Calculated properties

DFT-PBE predicts that Au_Os in A15 Mo3Os (No. 223) (1-in-8 replacement) has a density of states within about 0.4 eV of the Fermi level of 0.943 states/eV per atom.

DFT-PBEsol predicts that P_C (site 3 of 4) in ordered SnSi1.5Ge0.5C2 (No. 8) (1-in-12 replacement) has a density of states within about 0.4 eV of the Fermi level of 0.156 states/eV per atom.

DFT (LDA) predicts that SnSi2Ge3 (No. 156) has a density of states within about 0.4 eV of the Fermi level of 0.079 states/eV per atom.

DFT-r2SCAN predicts that GaB3N2P2 (Cm) has a density of states within about 0.4 eV of the Fermi level of 0.091 states/eV per atom.

DFT (LDA) gives ordered W0.6Mo0.4 (No. 69) a density of states within about 0.4 eV of the Fermi level of 0.581 states/eV per atom.

DFT-PBEsol gives Ta6AsP5 (P-62m) a density of states within about 0.4 eV of the Fermi level of 0.337 states/eV per atom and an energy of mixing from TaAs and TaP in the P63/mmc structure of 3.820 meV/atom.

DFT (LDA) gives Se substituting for S (next to 1 Cu) in SrCuOS (Pm) (1 in 8) (remark: doubtful) a density of states within about 0.4 eV of the Fermi level of 0.328 states/eV per atom.

DFT-PBE predicts that H_i^{0} in Ta2VC3 (No. 164) (24-site supercell) has a density of states within about 0.4 eV of the Fermi level of 0.351 states/eV per atom.

DFT-r2SCAN gives Mo6IrNi (No. 200) a density of states within about 0.4 eV of the Fermi level of 1.091 states/eV per atom.

DFT-PBEsol predicts that Pb_Tl in AuTl2 (No. 140) (25% Pb doping) has a density of states within about 0.4 eV of the Fermi level of 0.432 states/eV per atom.

DFT-PBE predicts that Fe_Ni (next to 8 Zn) in Ni5Zn2Al3 (No. 123) (10% Fe doping) has a density of states within about 0.4 eV of the Fermi level of 0.534 states/eV per atom, a spin polarisation near the Fermi level of -11.48 %, a net spin moment of the cell of 1.827 μB and a largest spin moment on one atom of 2.178 μB.

DFT-PBEsol gives As_Si in MnCoAlSi (No. 216) (1-in-8 replacement) (remark: doubtful) a density of states within about 0.4 eV of the Fermi level of 0.607 states/eV per atom.

DFT-PBE predicts that Fe_Ga in GaAlNAs (No. 160) (1-in-7 replacement) has a density of states within about 0.4 eV of the Fermi level of 0.184 states/eV per atom, a spin polarisation near the Fermi level of -34.49 %, a net spin moment of the cell of 1.251 μB and a largest spin moment on one atom of 1.390 μB.

DFT-PBE gives Fe3Pt3SbAs2 (No. 189) a density of states within about 0.4 eV of the Fermi level of 1.007 states/eV per atom, a spin polarisation near the Fermi level of -56.00 % and a largest spin moment on one atom of 2.667 μB.

DFT-PBEsol predicts that Zn3Ti2Ge3 (No. 12) has a density of states within about 0.4 eV of the Fermi level of 0.397 states/eV per atom.

WC predicts that CdO (Fm-3m) has a density of states within about 0.4 eV of the Fermi level of 0.297 states/eV per atom.